Calculated properties

amorphous InZnO_x (In/Zn = 1/1), O atom (bonded to 2 In and 2 Zn; 2.97 Å from the defect) at an O vacancy holding one H (charge +1; as H on metal; the missing O was bonded to 2 In and 2 Zn; nearest metals Zn at 1.9 Å, In at 2.1 Å, In at 2.2 Å, Zn at 2.3 Å and Zn at 3.0 Å) by HSE06 on r²SCAN geometries (remark: such values missed their lab check; a learned potential made the glass) => quadrupole coupling C_Q of ¹⁷O -1.89 MHz
gas-phase dissociation Cu(OtBu) → Cu + OtBu by CCSD(T)//ωB97X-D3(BJ) (remark: not checked against measurements) => bond dissociation energy at 0 K 2.94 eV
hexagonal BN, complex formed by Mg at the B position and interstitial H, at the measured lattice, charge +1, spin 1/2, about C1 symmetry, nucleus: N with 2 B at 1.41 to 1.42 Å and 1 Mg at 1.96 Å, 2.69 Å from the atom with the most spin by HSE => net p spin on the atom (in its PAW sphere) 0.159 electrons
C_O defect near the interface between amorphous Al$_2$O$_3$ and the amorphous In$_3$GaZn$_2$O$_8$ beneath it, in the amorphous In$_3$GaZn$_2$O$_8$, 5.3 Å away from interface 1 by r²SCAN (remark: one site in one model; one charge is only metastable; the glass itself may hold the carrier; includes a wider rearrangement of the stack; the same calculation in HSE06 missed its lab check) => transition level above valence band of amorphous In3GaZn2O8 (+5/+4) -0.48 eV
β-Ga$_2$O$_3$, complex formed by Ca at the Ga position and Ti at the Ga position, charge 0, on the Ga site with 6 O at 1.94 to 2.07 Å, atom: O with 1 Ti at 1.81 Å, 1 Ga at 1.85 Å and 1 Ca at 2.26 Å, 1.8 Å from the defect by PBEsol ΔSCF on r²SCAN geometries (remark: such values missed their lab check) => core-level O 1s binding-energy shift (relative to the same site in the perfect crystal) 0.04 eV, core-level O 1s binding-energy shift (relative to the mean over O's sites in the perfect crystal) -0.17 eV
beta-Si$_3$N$_4$ [P6$_3$/m, #176], Sr at the Si position, charge state -2, Sr relaxed off-center, resembling an interstitial–vacancy pair by r²SCAN => distance from Sr to N (the nearest N among the neighbors of Sr and of its starting site) 2.34 Å, stretching force constant between Sr and N (the nearest N among the neighbors of Sr and of its starting site) 6.4 eV/Å², distance from Sr to N (the 2nd to 3rd nearest N among the neighbors of Sr and of its starting site) 2.47 Å, stretching force constant between Sr and N (the 2nd to 3rd nearest N among the neighbors of Sr and of its starting site) 3.1 eV/Å², distance from Sr to N (the 4th nearest N among the neighbors of Sr and of its starting site) 2.51 Å, stretching force constant between Sr and N (the 4th nearest N among the neighbors of Sr and of its starting site) 3.0 eV/Å²
clean bixbyite Y$_2$O$_3$(111), ligand transfer O* + NbCl5 → O-NbCl4* + Cl*, which hands Cl to a top Y atom (originally bonded to 5 O), 1.94 nm^2 surface supercell by r²SCAN+rVV10 => Cl-Y distance at the transition state (a bond that the reaction forms) 2.77 Å, Nb-O distance at the transition state (a bond that the reaction forms) 1.78 Å, Nb-Cl distance at the transition state (a bond that the reaction breaks) 3.68 Å, lower bound on the transition state's imaginary frequency 71 cm-1
Cu [Fm$\bar{3}$m, #225], randomly distributed Ga_Cu substitutional defects, concentration of 12.0 per 100 host sites by GGA-PBEsol => typical distance from Ga to the nearest Ga 2.73 Å, typical distance from Ga to the nearest Cu 2.50 Å, typical distance from Cu to the nearest Cu 2.51 Å